Compound; Symmetry; System; Theory; Remark; Result
adsorbed SiCl₂N(CH₃)₂ on Ni–Si-terminated NiSi(010) (lattice constants ordered b < a < c); -; -; RPBE//rev-vdW-DF2; the same calculation in rev-vdW-DF2 missed its lab check; formation energy w.r.t. CH₄(g), NH₃(g), SiH₄(g), HCl(g) and H₂(g) 0.27 eV
interstitial H in amorphous In-Ga oxide (In:Ga = 2:1); -; 180-atom sample no. 4; r²SCAN + transition-state theory; "a learned potential made the glass; the activation energy is too high, to judge by measurements"; "log₁₀(D / cm² s⁻¹) in charge state +1 at 100 °C -18.3; log₁₀(D / cm² s⁻¹) in charge state +1 at 200 °C -14.9; log₁₀(D / cm² s⁻¹) in charge state +1 at 300 °C -12.7"
amorphous In-Ga-Zn-O (In:Ga:Zn = 1:2:1); -; "Ga atom (bonded to 5 O and 1 H; to 5 O without the defect; 2.11 Å from the defect) at an O vacancy with one H 3.9 Å away (charge -1; as H on metal; the missing O was bonded to 1 In and 2 Ga; the metals nearest to the vacant site are In at 1.4 Å, Ga at 1.7 Å, Zn at 2.2 Å, Ga at 2.8 Å and Zn at 3.6 Å)"; DFT (r2SCAN); "not checked against measurements; a learned potential made the glass; metals trap two of the electrons, and in HSE06 such forms are almost never as stable as charge +1; without the cell's charged background, about 0.2 eV higher per unit of positive charge; with the core hole its sign may differ"; "initial-state Ga 1s core-level binding energy shift relative to the Ga average in the defect-free film 0.15 eV; initial-state Ga 1s core-level binding energy shift relative to the same atom in the defect-free structure 0.05 eV"
reaction Ru(tmm)(CO)3* → Ru(tmm)(CO)2* + CO* on Ru(10-15) precovered with 8.9 NH per nm²; -; 1.69 nm² cell, tmm: trimethylenemethane; r²SCAN+rVV10//rev-vdW-DF2; "the same calculation in rev-vdW-DF2 missed its lab check on clean surfaces' barriers; the clean surface's value is doubtful"; ΔΔE_TS (covered − clean, each vs. gas phase) 3.08 eV
MoI₄ adsorbed on Mo(110) with an B precoverage of 23.2 nm⁻²; -; 1.12 nm² of surface per periodic cell; rev-vdW-DF2; -; "sum of net atomic Bader charges over the adsorbate 0.34 e; work function change upon adsorption, ΔΦ -0.07 eV; largest harmonic frequency of the adsorbed species 226 1/cm"
vitreous GeS₂; -; one H2O molecule, bottleneck of one cell, d(center–nearest atom) = 2.97 Å in the unperturbed host, guest–host d_min = 2.76 Å for H···S; r²SCAN on r²SCAN+rVV10 geometries; "not checked against measurements; a learned potential made the glass; what the saddle joins is unconfirmed; the top is approximate, as no saddle converged"; "activation energy for permeation, from the gas phase to the top of the easiest path through the glass 0.01 eV; migration barrier from the lowest-energy site to the highest saddle point on the most favorable path through the glass 0.48 eV"
La-doped ZnO (P63mc, 1.39% of Zn sites substituted, 5.9×10²⁰ cm⁻³); -; neutral dopants in a periodic supercell, undoped r2SCAN lattice parameters, without SOC; DFT (r2SCAN); the same calculation in HSE06 missed its lab check; "Fermi energy referenced to the VBM 2.117 eV; upward shift of the absorption onset energy 0.972 eV; m*_e,opt 0.399 m_e; intraband plasma frequency 1.43 eV"
SiC; F4̄3m; B on Si's site at the Si core of the 90° Shockley partial, Burgers vector 1/6⟨112⟩, line along ⟨110⟩, glide plane (111), core structure: glide set, with the double-period reconstruction, one defect per 12.3 Å of line; DFT (r2SCAN); this method missed its lab check in Si; "binding energy to the dislocation (positive = attractive) for a mid-gap Fermi level, charge state +1 at the core and -1 in the bulk 1.82 eV; defect–dislocation binding energy for q = +1, positive for attraction 3.41 eV; defect–dislocation binding energy for q = 0, positive for attraction 2.02 eV; defect–dislocation binding energy for q = -1, positive for attraction 0.68 eV"
gaseous AsS; -; name: arsenic monosulfide; binary-encounter-Bethe (BEB) theory on G0W0 levels//ωB97X-D3(BJ); not checked against measurements; "total electron-impact ionization cross section at 8 eV 0.0167 Å²; total electron-impact ionization cross section at 10 eV 0.352 Å²; total electron-impact ionization cross section at 12 eV 0.979 Å²; total electron-impact ionization cross section at 15 eV 2.55 Å²; total electron-impact ionization cross section at 20 eV 4.60 Å²; total electron-impact ionization cross section at 30 eV 6.98 Å²"
amorphous In-Zn oxide (In:Zn = 2:1); -; "In atom (bonded to 6 O; 2.85 Å from the defect) at interstitial H (charge +1; as a hydroxyl; nearest metals Zn at 2.4 Å, In at 2.6 Å, Zn at 2.8 Å, In at 2.9 Å and In at 2.9 Å)"; DFT (r2SCAN); "not checked against measurements; a learned potential made the glass; without the cell's charged background, about 0.2 eV higher per unit of positive charge; with the core hole its sign may differ"; "initial-state In 1s core-level binding energy shift relative to the In average in the defect-free film 0.00 eV; initial-state In 1s core-level binding energy shift relative to the same atom in the defect-free structure 0.30 eV"
fluorinated (1̄11) surface of monoclinic HfO₂ with 18.3 fluorine atoms per square nanometer; -; one impact of a neutral 50 eV Ar atom, normal incidence (polar angle 0°), impact parameter 0.1 Å to the highest atom (F), 0.08 Å to F 1.8 Å above the top and 0.69 Å to Hf at the top, slab temperature 0 K, depths below the host's topmost atom, negative above; r²SCAN molecular dynamics; one trajectory, not a mean; "E_kin,slab(t = 0.8 fs) 0.00 eV; E_kin,slab(t = 5 fs) 0.00 eV; E_kin,slab(t = 9.2 fs) 0.04 eV; E_kin,slab(t = 13.7 fs) 2.52 eV; E_kin,slab(t = 17.1 fs) 11.22 eV; E_kin,slab(t = 22.4 fs) 22.17 eV"
hydroxylated monoclinic ZrO2(-111), with 4.5 bridging OH per nm²; -; "surface Zr atom (bonded to 6 O, and to O of the adsorbate; 1.3 Å below the adsorbate-free surface's top heavy atom) beside the adsorbed product of the step O-Hf(NMe2)3* + H2O → O-Hf(NMe2)2(OH)* + HNMe2 (earlier: Hf(NMe2)4 binds at O-H and loses NMe2 as HNMe2), coverage 0.75 per nm²"; r²SCAN ΔSCF on r²SCAN+rVV10 geometries; "its lab check passed, but had no case like this; its calibration, in a metal, may not carry over; the product may have lower forms; less sure, as electrons probably drifted into a level that the hole pulls down; less sure for a transition metal in a compound"; Zr 3d5/2 BE (vs. E_vac of the adsorbate-free surface, one-point calibration to experiment) 186.40 eV
(0001) surface of LaF₃; -; ligand transfer F* + SiF2Cl2 → Cl* + SiF3Cl, which hands Cl to a top La atom (originally bonded to 9 F), simulation cell with a 1.33 nm² cross-section parallel to the surface; ωB97M-V//r²SCAN+rVV10; "r2SCAN+rVV10 missed its lab check on barriers; a higher saddle may lie on the way; a more strongly bound state lies off this path; other bonds change too"; overall barrier height with desorption, max(E_j − E_i) for state j after state i 0.53 eV
surface-hydroxylated (0001) α-Al₂O₃ (areal density of bridging OH = 15.3 nm⁻²); -; "C atom (in a molecule with no bond to the surface; bonded to H, 2 C and Zr; one of 5 alike) of intact adsorbed ZrCp(NMe2)3, adsorbed at an areal density of 0.73/nm²"; PBEsol ΔSCF on r²SCAN+rVV10 geometries; not checked against measurements; C 1s BE shift referenced to C bonded to H, 2 C and Zr in gas-phase ZrCp(NMe2)3 -0.99 eV
the reaction CH3CHNCH3* → CH3CNCH3* + H* on Co/Si-terminated CoSi2(110); -; -; rev-vdW-DF2; this method missed its lab check; "forward barrier E_a,fwd, referenced to the adsorbed reactant 0.36 eV; energy of the activated complex relative to the reactant in the gas phase -1.30 eV"
WCl5 adsorbed on bare rutile TiO2(110); -; coverage 0.87 per nm², reacted: split into WCl3 (on O and Ti) and 2 × Cl (on Ti), 2 W-Cl bonds opened; r²SCAN+rVV10; "not checked against measurements; depends on the slab's thickness; other products may be lower"; reactive adsorption energy relative to the gas-phase molecule (negative = exothermic) -3.26 eV